a mean-field microkinetic model on optB88-vdW//rev-vdW-DF2 (worse than guessing on published processes) predicts that thermal Mo ALD on Mo(110) with MoHCp(CO)3 as the precursor and N2H4 as the co-reactant (doses: 10 Pa for 2 s then 100 Pa for 10 s, with 5 s purges) (remark: this model missed its lab check; the model has no sink for the precursor's carbon, so any that stays limits growth; saturation is unsure, as dense layers rebuild the surface; no growth of Mo, with solid C favoured; that may be false, as this functional puts deposition too far uphill) has a net per-cycle Mo growth at 300 °C of 0.037 atoms/nm².
a mean-field microkinetic model on optB88-vdW//rev-vdW-DF2 (worse than guessing on published processes) gives thermal ALD of Mo2N on Mo/N-terminated β-Mo2N(001) from MoH2Cp2, then (CH3)2NNH2 (doses: 10 Pa for 2 s then 100 Pa for 10 s, with 5 s purges) (remark: this model missed its lab check; the model lacks some of a nitride's states, so a lack of growth may be false; the precursor already loosens a ligand as it lands; the model has no sink for the precursor's carbon, so any that stays limits growth; no growth of Mo2N, with solid C favoured; that may be false, as this functional puts deposition too far uphill) a net per-cycle Mo growth at 100 °C of 0.00 atoms/nm², a net per-cycle N growth at 100 °C of 0.00 atoms/nm², a net per-cycle Mo growth at 200 °C of 0.00 atoms/nm², a net per-cycle N growth at 200 °C of 0.00 atoms/nm², a net per-cycle Mo growth at 300 °C of 0.00 atoms/nm² and a net per-cycle N growth at 300 °C of 0.021 atoms/nm².
a mean-field microkinetic model on RPBE//rev-vdW-DF2 (worse than guessing on published processes) gives Mo5Si3 thermal ALD with alternating Mo(CO)6 and SiH3CH3 pulses, Mo(CO)6 first, on Si-terminated Mo5Si3(110) (doses: 10 Pa for 2 s then 100 Pa for 10 s, with 5 s purges) (remark: this model missed its lab check; growth from the precursor alone may be false; the model has no sink for the precursor's carbon, so any that stays limits growth; saturation is unsure, as dense layers rebuild the surface; no growth of Mo5Si3, with solid C favoured; that may be false, as this functional puts deposition too far uphill) a net per-cycle Mo growth at 400 °C of 0.00 atoms/nm² and a net per-cycle Si growth at 400 °C of 0.00 atoms/nm².